Computed values

beryllium cadmium telluride (Be5CdTe6) (P31m) by DFT (PBEsol) => elastic modulus C13 25.58 GPa, elastic modulus C33 122.7 GPa, elastic modulus C44 27.45 GPa, ν_VRH 0.254, longitudinal acoustic velocity (polycrystalline average) 4.317 km s⁻¹, polycrystalline shear wave velocity 2.481 km s⁻¹
Hf-Ti-Mo-Zn compound HfTiMoZn (P4mm) by DFT (PBEsol) => elastic modulus C13 101.5 GPa, elastic modulus C33 175.0 GPa, elastic modulus C44 36.69 GPa, free-carrier plasma energy averaged over all directions 4.594 eV, in-plane Drude plasma frequency 4.963 eV, Drude plasma energy ħω_p along the c axis 3.749 eV
silver gallium tin sulfide (AgGaSnS4) (I-4) by DFT (PBEsol) => elastic modulus C13 30.49 GPa, elastic modulus C33 51.61 GPa, elastic modulus C44 25.93 GPa, ν_VRH 0.282, longitudinal acoustic velocity (polycrystalline average) 3.622 km s⁻¹, polycrystalline shear wave velocity 1.995 km s⁻¹
calcium cadmium zinc telluride (Ca2CdZnTe4) (I-4) by DFT (PBEsol) => elastic modulus C13 31.24 GPa, elastic modulus C33 26.13 GPa, elastic modulus C44 11.38 GPa, ν_VRH 0.417, longitudinal acoustic velocity (polycrystalline average) 2.808 km s⁻¹, polycrystalline shear wave velocity 1.060 km s⁻¹
KGeP (P3m1) by DFT (LDA) => elastic modulus C13 22.54 GPa, elastic modulus C33 64.18 GPa, elastic modulus C44 22.88 GPa, ν_VRH 0.247, longitudinal acoustic velocity (polycrystalline average) 4.833 km s⁻¹, polycrystalline shear wave velocity 2.801 km s⁻¹
Nb-V-Au compound Nb2VAu (P4/mmm) by DFT (PBEsol) => elastic modulus C13 172.5 GPa, elastic modulus C33 217.9 GPa, elastic modulus C44 35.40 GPa, free-carrier plasma energy averaged over all directions 5.091 eV, in-plane Drude plasma frequency 4.857 eV, Drude plasma energy ħω_p along the c axis 5.529 eV
GeHgSe2 (R3m) by DFT (LDA) => elastic modulus C13 16.62 GPa, elastic modulus C33 73.69 GPa, elastic modulus C44 22.32 GPa, ν_VRH 0.275
sodium lanthanum indium bromide (NaLaIn2Br6) (R3) by DFT (PBEsol) => elastic modulus C13 11.64 GPa, elastic modulus C33 13.89 GPa, elastic modulus C44 5.18 GPa, ν_VRH 0.380, longitudinal acoustic velocity (polycrystalline average) 2.212 km s⁻¹, polycrystalline shear wave velocity 0.972 km s⁻¹
Sc2SbTe (P4/mmm) by hybrid DFT (HSE06) => elastic modulus C13 22.08 GPa, elastic modulus C33 176.3 GPa, elastic modulus C44 29.16 GPa, ν_VRH 0.252, longitudinal acoustic velocity (polycrystalline average) 4.798 km s⁻¹, polycrystalline shear wave velocity 2.762 km s⁻¹
Rb2ZnCl2Br2 (I4/mmm) by DFT (LDA) => elastic modulus C13 15.77 GPa, elastic modulus C33 48.83 GPa, elastic modulus C44 3.68 GPa, ν_VRH 0.343, longitudinal acoustic velocity (polycrystalline average) 3.143 km s⁻¹, polycrystalline shear wave velocity 1.535 km s⁻¹
CdInAsS (R3m) by DFT (r2SCAN) => elastic modulus C13 36.36 GPa, elastic modulus C33 102.3 GPa, elastic modulus C44 19.82 GPa, ν_VRH 0.323, longitudinal acoustic velocity (polycrystalline average) 4.184 km s⁻¹, polycrystalline shear wave velocity 2.142 km s⁻¹
HfSi5C6 (R3) by GFN1-xTB (tight binding) => elastic modulus C13 97.46 GPa, elastic modulus C33 340.5 GPa, elastic modulus C44 78.27 GPa, ν_VRH 0.281, longitudinal acoustic velocity (polycrystalline average) 8.187 km s⁻¹, polycrystalline shear wave velocity 4.520 km s⁻¹